Calculations on an O atom (bonded to 2 In, 1 Ga and 1 Zn; 3.87 Å from the defect) at an O vacancy holding one H (charge +1; as H on metal; the missing O was bonded to 1 In, 1 Ga and 1 Zn; nearest metals In at 1.9 Å, Ga at 2.3 Å, Zn at 2.4 Å, In at 2.8 Å and In at 3.4 Å) in InGaZnO4 in the amorphous phase with r2SCAN (remark: such values missed their lab check; a learned potential made the glass) yield a ¹⁷O QCC (C_Q) of -2.30 MHz and a η (EFG) of 0.53.